Calculated properties

r2SCAN run on CuZrAs2 (space group P4/nmm), He at an interstitial site (remark: in a cell of 16 atoms) finished: binding energy E_b of one inserted He atom = -2.49 eV, change in cell volume induced by one extra helium atom = 10.1 Å³
r2SCAN run on TiPtAl5 (space group P4/mmm), interstitial He (remark: in a cell of 14 atoms) finished: binding energy E_b of one inserted He atom = -1.40 eV, change in cell volume induced by one extra helium atom = 3.8 Å³
r2SCAN run on Ce2SbO2 (space group P-3m1), He at an interstitial site finished: binding energy E_b of one inserted He atom = -0.37 eV, change in cell volume induced by one extra helium atom = 7.9 Å³, difference in total cell magnetic moment (with minus without one interstitial He atom) = -0.19 Bohr magnetons
r2SCAN run on Zr6ZnN3 (space group P2_1/m), He at an interstitial site finished: binding energy E_b of one inserted He atom = -2.05 eV, change in cell volume induced by one extra helium atom = 5.8 Å³, difference in total cell magnetic moment (with minus without one interstitial He atom) = 0.00 Bohr magnetons
r2SCAN run on V2TiO7 (space group C2/c), He at an interstitial site finished: binding energy E_b of one inserted He atom = 0.00 eV, change in cell volume induced by one extra helium atom = 0.4 Å³, difference in total cell magnetic moment (with minus without one interstitial He atom) = 0.00 Bohr magnetons
r2SCAN run on Zr12LuC8O8 (space group R-3m), He at an interstitial site finished: binding energy E_b of one inserted He atom = -0.29 eV, change in cell volume induced by one extra helium atom = 2.6 Å³, difference in total cell magnetic moment (with minus without one interstitial He atom) = 0.00 Bohr magnetons
r2SCAN run on Zr3GaN2 (space group P6_3/mmc), He at an interstitial site finished: binding energy E_b of one inserted He atom = -1.83 eV, change in cell volume induced by one extra helium atom = 5.4 Å³, difference in total cell magnetic moment (with minus without one interstitial He atom) = 0.00 Bohr magnetons
r2SCAN run on Zr5Y2O13 (space group P1), He at an interstitial site (remark: in a cell of 20 atoms) finished: binding energy E_b of one inserted He atom = -1.08 eV, change in cell volume induced by one extra helium atom = 2.7 Å³
r2SCAN run on Al3Ni7La2 (space group P2/m), He at an interstitial site (remark: in a cell of 24 atoms) finished: binding energy E_b of one inserted He atom = -1.97 eV, change in cell volume induced by one extra helium atom = 5.3 Å³
PBEsol run on Ta14Nb4W6GeS3 (space group P4mm), interstitial He finished: binding energy E_b of one inserted He atom = -1.79 eV, change in cell volume induced by one extra helium atom = 177.2 Å³, difference in total cell magnetic moment (with minus without one interstitial He atom) = 0.00 Bohr magnetons
r2SCAN run on Sc5Ge4 (space group P4_12_12), He at an interstitial site finished: binding energy E_b of one inserted He atom = -1.66 eV, change in cell volume induced by one extra helium atom = 5.2 Å³, difference in total cell magnetic moment (with minus without one interstitial He atom) = 0.00 Bohr magnetons
r2SCAN run on Al2YC2 (space group P6_3/mmc), He at an interstitial site finished: binding energy E_b of one inserted He atom = -1.39 eV, change in cell volume induced by one extra helium atom = 3.1 Å³, difference in total cell magnetic moment (with minus without one interstitial He atom) = 0.00 Bohr magnetons
r2SCAN run on Nb3Sc6C8 (space group P-1), He at an interstitial site finished: binding energy E_b of one inserted He atom = -0.67 eV, change in cell volume induced by one extra helium atom = 3.4 Å³, difference in total cell magnetic moment (with minus without one interstitial He atom) = -0.64 Bohr magnetons
r2SCAN run on Hf8KC2N8 (space group P2/m), He at an interstitial site (remark: in a cell of 38 atoms) finished: binding energy E_b of one inserted He atom = -0.07 eV, change in cell volume induced by one extra helium atom = 1.4 Å³
r2SCAN run on Hf8C3N2 (space group C2/m), He at an interstitial site (remark: in a cell of 13 atoms) finished: binding energy E_b of one inserted He atom = -2.62 eV, change in cell volume induced by one extra helium atom = 4.6 Å³
r2SCAN run on HfSc3N (space group R-3m), He at an interstitial site finished: binding energy E_b of one inserted He atom = -1.60 eV, change in cell volume induced by one extra helium atom = 2.8 Å³, difference in total cell magnetic moment (with minus without one interstitial He atom) = -0.42 Bohr magnetons
r2SCAN run on Sn4ZnPt5Pd4Sc5 (space group R3m), He at an interstitial site (remark: in a cell of 19 atoms) finished: binding energy E_b of one inserted He atom = -0.91 eV, change in cell volume induced by one extra helium atom = 2.5 Å³
r2SCAN run on Ta3Ge (space group I-4), interstitial He (remark: in a cell of 16 atoms) finished: binding energy E_b of one inserted He atom = -3.52 eV, change in cell volume induced by one extra helium atom = 4.1 Å³
r2SCAN run on Hf4U2NaP7 (space group C2/m), He at an interstitial site finished: binding energy E_b of one inserted He atom = -1.84 eV, change in cell volume induced by one extra helium atom = 8.7 Å³, difference in total cell magnetic moment (with minus without one interstitial He atom) = 0.22 Bohr magnetons
r2SCAN run on MgGaAlO4 (space group Imma), interstitial He finished: binding energy E_b of one inserted He atom = -1.28 eV, change in cell volume induced by one extra helium atom = 2.8 Å³, difference in total cell magnetic moment (with minus without one interstitial He atom) = 0.00 Bohr magnetons
r2SCAN run on Zr7SiAs6 (space group R-3), interstitial He (remark: in a cell of 14 atoms) finished: binding energy E_b of one inserted He atom = -2.76 eV, change in cell volume induced by one extra helium atom = 8.9 Å³
r2SCAN run on Rh7Ta4Hf2Sb7 (space group P1), He at an interstitial site (remark: in a cell of 20 atoms) finished: binding energy E_b of one inserted He atom = -0.60 eV, change in cell volume induced by one extra helium atom = 2.2 Å³
r2SCAN run on Ti4Zr5N10 (space group P-1), He at an interstitial site (remark: in a cell of 19 atoms) finished: binding energy E_b of one inserted He atom = -0.85 eV, change in cell volume induced by one extra helium atom = 1.9 Å³
r2SCAN run on Lu6Os6Ga16Si (space group R3m), interstitial He finished: binding energy E_b of one inserted He atom = -0.52 eV, change in cell volume induced by one extra helium atom = 5.0 Å³, difference in total cell magnetic moment (with minus without one interstitial He atom) = 0.00 Bohr magnetons
r2SCAN run on Ti2Pt2AlSb (space group I-42d), interstitial He finished: binding energy E_b of one inserted He atom = -1.22 eV, change in cell volume induced by one extra helium atom = 3.1 Å³, difference in total cell magnetic moment (with minus without one interstitial He atom) = 0.00 Bohr magnetons
r2SCAN run on Nb3LuO6 (space group P-62m), He at an interstitial site (remark: in a cell of 20 atoms) finished: binding energy E_b of one inserted He atom = -0.49 eV, change in cell volume induced by one extra helium atom = 2.1 Å³
r2SCAN run on IrMg2 (space group I4/mmm), He at an interstitial site finished: binding energy E_b of one inserted He atom = -2.40 eV, change in cell volume induced by one extra helium atom = 18.1 Å³, difference in total cell magnetic moment (with minus without one interstitial He atom) = 0.00 Bohr magnetons
r2SCAN run on Rh2Lu2CaGeSi2 (space group Cmc2_1), He at an interstitial site finished: binding energy E_b of one inserted He atom = -1.17 eV, change in cell volume induced by one extra helium atom = 3.8 Å³, difference in total cell magnetic moment (with minus without one interstitial He atom) = 0.00 Bohr magnetons
r2SCAN run on Bi3GeVMoO12 (space group Fdd2), He at an interstitial site finished: binding energy E_b of one inserted He atom = -0.61 eV, change in cell volume induced by one extra helium atom = 5.2 Å³, difference in total cell magnetic moment (with minus without one interstitial He atom) = 0.00 Bohr magnetons